{"compound": "wurtzite GaP", "space_group": "P63mc", "system": "+5.4% shear strain between [0001] and [11-20]", "method": "revPBE", "strain energy E_s [meV atom⁻¹]": 7.957, "shearing stress [GPa]": 2.212}
{"compound": "Ba2BiTaO6", "space_group": "Pmm2", "system": "+1.5% biaxial strain in the (100) plane", "method": "vdW-DF2", "strain energy E_s [meV atom⁻¹]": 3.272, "avg. in-plane stress (+ = tension) [GPa]": 1.802}
{"compound": "tetragonal Sr2ZrHfO6", "space_group": "I4/m", "system": "+3% biaxial strain in (110), no Poisson relaxation", "method": "GGA-PBEsol", "strain energy E_s [meV atom⁻¹]": 29.13, "avg. in-plane stress (+ = tension) [GPa]": 10.84}
{"compound": "orthorhombic LiCuS2", "space_group": "Pnnm", "system": "-4.5% biaxial strain in (010), no Poisson relaxation", "method": "PET-OMAD-S+D3(BJ) (machine-learned potential)", "strain energy E_s [meV atom⁻¹]": 29.99, "avg. in-plane stress (+ = tension) [GPa]": -8.045}
{"compound": "monoclinic Cd2Hg2Se3Te", "space_group": "Pm", "system": "under +6.75% shear between [100] and [001]", "method": "Stillinger-Weber (force field)", "strain energy E_s [meV atom⁻¹]": 8.491, "shearing stress [GPa]": 1.375}
{"compound": "monoclinic TaNbP2", "space_group": "C2", "system": "(010) in-plane biaxial strain of -0.5%", "method": "LDA", "strain energy E_s [meV atom⁻¹]": 0.993, "avg. in-plane stress (+ = tension) [GPa]": -2.111}
{"compound": "hexagonal TaCo6Ge6", "space_group": "P6/mmm", "system": "under uniaxial strain of +1% in the [1-100] direction", "method": "MACE-MPA-0 (machine-learned potential)", "strain energy E_s [meV atom⁻¹]": 0.891, "uniaxial stress (+ tensile, − compressive) [GPa]": 2.181}
{"compound": "L12 PtAu3", "space_group": "Pm-3m", "system": "+1% uniaxial strain along [111]", "method": "r²SCAN", "strain energy E_s [meV atom⁻¹]": 0.538, "uniaxial stress (+ tensile, − compressive) [GPa]": 0.923}
{"compound": "Sn3PbS2Se2", "system": "nanosheet, under an in-plane biaxial strain of +3%", "method": "PET-OMat-S (machine-learned potential)", "strain energy E_s [meV atom⁻¹]": 10.89, "avg. in-plane σ_2D (tension > 0) [N/m]": 1.123}
{"compound": "orthorhombic Cu2InAlO4", "space_group": "Imm2", "system": "+1% biaxial strain in (100), no Poisson relaxation", "method": "GGA-PBE", "strain energy E_s [meV atom⁻¹]": 2.695, "avg. in-plane stress (+ = tension) [GPa]": 3.802}
{"compound": "MgCdF4", "space_group": "Cmmm", "system": "+0.5% biaxial strain in the (001) plane", "method": "PET-MAD-S 1.6 (machine-learned potential)", "strain energy E_s [meV atom⁻¹]": 0.275, "avg. in-plane stress (+ = tension) [GPa]": 0.684}
{"compound": "lithium bromide (LiBr)", "system": "nanosheet, under an in-plane biaxial strain of +0.8%", "method": "PBE+D4", "strain energy E_s [meV atom⁻¹]": 0.405, "avg. in-plane σ_2D (tension > 0) [N/m]": 0.255}
{"compound": "tetragonal BaCaTi2O6", "space_group": "P4/mmm", "system": "+1.5% biaxial strain in (001), no Poisson relaxation", "method": "PET-MAD-S 1.6+D3(BJ) (machine-learned potential)", "strain energy E_s [meV atom⁻¹]": 7.095, "avg. in-plane stress (+ = tension) [GPa]": 6.083}
{"compound": "cubic HfCoSi", "space_group": "F-43m", "system": "(110) in-plane biaxial strain of -1.5%", "method": "PET-OMat-S (machine-learned potential)", "strain energy E_s [meV atom⁻¹]": 5.182, "avg. in-plane stress (+ = tension) [GPa]": -3.430}
{"compound": "hexagonal close-packed aluminum", "system": "(0001) in-plane biaxial strain of +1%", "method": "EAM (force field)", "strain energy E_s [meV atom⁻¹]": 1.483, "avg. in-plane stress (+ = tension) [GPa]": 1.363}
{"compound": "La2NiTi3O10", "space_group": "I-4m2", "system": "+3% biaxial strain in the (110) plane, other dimensions held", "method": "SevenNet-0 (machine-learned potential)", "strain energy E_s [meV atom⁻¹]": 19.04, "avg. in-plane stress (+ = tension) [GPa]": 7.692}